| formula | space group | system | theory | remark | arsenic-75 quadrupolar coupling constant CQ [MHz] | ∫(ρ↑ − ρ↓) dV over the atom's Voronoi cell [electrons] |
|---|---|---|---|---|---|---|
| zinc blende gallium arsenide | F-43m | O_As center, charge 0, spin 1/2, about C3v symmetry, nucleus: As with 4 Ga at 2.45 to 2.51 Å, 4.57 Å from the atom with the most spin, mean of 6 alike | DD-PBE0 on HSE06 geometries | this charge is never the stable one | 31.1 | 0.008 |